DFT results

Task: estimate the DFT-PBEsol result for the band of the bend of OH bonded to Si (the higher in wavenumber of 2 such; one mode per cell) at the reacting site after the step O-SiH3* + H2O → O-SiH2(OH)* + H2 (earlier: SiH3(NiPr2) binds at O-H and loses NiPr2 as HNiPr2) on α-cristobalite SiO2(101) with a single-silanol density of 4.9 nm⁻² (supercell cross-section 1.6 nm²) (remark: not checked against measurements; the product may have lower forms).
Answer: infrared intensity I_⊥ (per cell, field perpendicular to the surface plane) 4.6 km/mol

Q: What does r2SCAN+rVV10 give for the reaction O-[C5H13O2Si]* + Ru(EtCp)2 → O-Ru(EtCp)* + [C5H13O2Si]EtCp (Ru(EtCp)2 = bis(ethylcyclopentadienyl)ruthenium) at a full inhibitor layer of trimethoxy(propyl)silane (bound by Si(nPr)(OMe)3 + H* → SiC5H13O2* + CH4O; 1.8 per nm²) on H/O/TiN(111) with a full O layer on the next-layer N sites and an H:O ratio of 1:3, H sitting on O (simulation cell cross-section 1.62 nm²) (remark: not checked against measurements; a surface atom is drawn up, over an unknown barrier; from a constrained structure, not a true saddle; other bonds change too)?
A: The transition-state energy referenced to the reactants at infinite separation is 5.37 eV and the E_a from the adsorbed state is 6.21 eV.

Q: What does r2SCAN+rVV10 give for an unsupported 12-cation-layer (001) slab cleaved from ferroelectric o-Hf0.5Zr0.5O2 (Pca21) (alternately stacked Hf and Zr planes, polar direction parallel to c, bare faces designated by the polarization of the bulk-truncated slab) (remark: not checked against measurements; the film left that phase as it relaxed, and what it became depends on the search)?
A: The average bond length in cation layer 1 from the positive polar surface is 2.039 Å, the average bond length in cation layer 2 from the positive polar surface is 2.093 Å, the average bond length in cation layer 3 from the positive polar surface is 2.125 Å, the average bond length in cation layer 4 from the positive polar surface is 2.128 Å, the average bond length in cation layer 5 from the positive polar surface is 2.134 Å and the average bond length in cation layer 6 from the positive polar surface is 2.136 Å.

Q: What does DFT-PBEsol give for Sc on W's site at the 1/2⟨111⟩ edge dislocation in W in Im-3m (Burgers vector 1/2⟨111⟩, line along ⟨112⟩, glide plane (110), one defect per 7.7 Å of line)?
A: The nearest-neighbor distance of Sc at the dislocation core is 2.77 Å, the Löwdin charge on Sc at the dislocation core is 0.27 e, the core-centre distance of the minimum-energy site is 1.7 Å and the ΔV/V (Voronoi) of its most favorable site in the clean core is 16.7 %.

Q: What does optB88-vdW//rev-vdW-DF2 give for an adlayer of NO on Al-terminated γ-TiAl(110) (cell cross-section 1.37 nm^2) (remark: not checked against measurements; at best metastable in rev-vdW-DF2; the program warned about an electronic state)?
A: The integral adsorption energy per adsorbate at 11.7 nm⁻² (negative if bound) is -2.71 eV.

Task: estimate the LDA on r2SCAN+rVV10 geometries result for an unsupported 6-cation-layer (001) slab cleaved from ferroelectric o-HfO2 (Pca21) ([001] polar axis, chlorine replacing oxygen 2 for 1, 1 O replaced per 26 Å² on each face, face polarity from the unrelaxed cut) (remark: not checked against measurements; the film left that phase as it relaxed, and what it became depends on the search; rough, as the bare film leaves this phase).
Answer: ΔE per O → 2 Cl exchange vs. the bare slab (HCl in, H2O out, negative if favorable) -1.174 eV

Task: estimate the DFT-r2SCAN result for Cu diffusion along the [1-100] symmetric tilt boundary with a (11-21) boundary plane in hcp Ru (remark: this method missed its lab check).
Answer: energy of the segregated solute minus that at its most stable site in bulk Ru -0.54 eV

Q: What does PBE0-D3(BJ)//ωB97X-D3(BJ) give for the reaction PH2Br(g) + e⁻ → PHBr(g) + H⁻(g) (remark: not checked against measurements)?
A: The thermochemical reaction threshold ΔE(0 K) is 2.54 eV.

Q: What does rev-vdW-DF2//r2SCAN+rVV10 give for the reaction SiH2(NEt2)2 → SiH(NEt2)2* + H* (SiH2(NEt2)2 = bis(diethylamino)silane) at a full inhibitor layer of aniline (bound by aniline → C6H6N* + ½ H2; 2.6 per nm²) on clean Mo(110) (simulation cell cross-section 1.54 nm²) (remark: not checked against measurements; a product has no bond to the surface, and might desorb)?
A: The reaction energy to the adsorbed products, relative to the separated reactants is 0.74 eV.

Q: What does HSE06 on r2SCAN+rVV10 geometries give for the P21/c monoclinic phase of ZrO2 with Ca dopants at 3.12% of cation sites and charge-neutralizing O vacancies at 1.56% of sites (lattice-matched to the polar phase's (111) plane under +1% biaxial strain, own minimum-energy orientation, cation disorder from a single Zr31CaO63 SQS) (remark: not checked against measurements)?
A: The computed E_gap (counting any defect levels) is 5.1 eV.

Q: What does ωB97M-V/SMD//B3LYP-D4 give for the second transition state in the aqueous cleavage of the Si-O bond of Si(OH)2-O in the ring Si(OH)2O(Si(OH)2O) (a cluster model of strained SiO2) by H3PO4 (3 further explicit waters, etchant at 1 mol/L, associative path; at this point: H transfer)?
A: The WBI of the Si–O bond to the leaving group is 0.46, the q_IAO(central Si) is 1.89 e and the intrinsic atomic orbital (IAO) charge of the departing oxygen is -1.03 e.

Q: What does HSE06 on r2SCAN+rVV10 geometries give for tetragonal P42/nmc ZrO2 with In and Nb substituting 12.5% and 12.5% of the cations, respectively (cell and ions relaxed to zero stress, single Zr24In4Nb4O64 SQS cell) (remark: not checked against measurements)?
A: The energy of the highest filled state with respect to the polar Pca2_1 phase's, with the anions as the alignment reference is -0.13 eV and the conduction-band offset relative to the polar Pca21 phase (anion-aligned) is 0.08 eV.